| compound | symmetry | case | functional | result |
|---|---|---|---|---|
| Li₅O₈V₃ | P2/m, no. 10 | - | r²SCAN+U | theoretical band gap 0.71 eV |
| half-Heusler LuPtSb | F-43m | - | DFT-r2SCAN | density 11.93 g/cm³; energy above competing phases -217 meV/atom; cohesive energy 5.50 eV/atom |
| CoCrCsSe₃ | Cmcm, no. 63 | - | r²SCAN+rVV10 | volume 25.2 Å³/atom |
| AgHgO₂Rb | C2/c, no. 15 | no spin | r²SCAN+rVV10 | bulk modulus 35 GPa |
| ClNNb | Pmmn, no. 59 | - | r²SCAN+rVV10 | magnetic moment 0.00 μB/atom |
| Bi₂K₂Sn | Ibam, no. 72 | - | DFT-PBE | volume 44.1 Å³/atom |
| H₂K₂Mn₃O₁₀V₂ | C2/m, no. 12 | - | r²SCAN+U | formation energy -2.14 eV/atom |
| Li₃Mg₂N₃Zn | Imm2, no. 44 | - | DFT-r2SCAN | electronic permittivity by r2SCAN 5.00 |
| (C₄H₈S₂)(Br₂) | P-1, no. 2 | - | r²SCAN+D4 | formation energy -0.12 eV/atom |
| Ho₄O₉Tl₂ | C2/m, no. 12 | - | DFT-r2SCAN | density 9.88 g/cm³ |
| NiFe2S4 | Fd-3m | - | DFT-r2SCAN | volume 14.9 Å³/atom |
| tetragonal Mn2RhSn | I-4m2 | - | DFT-r2SCAN | volume 15.7 Å³/atom |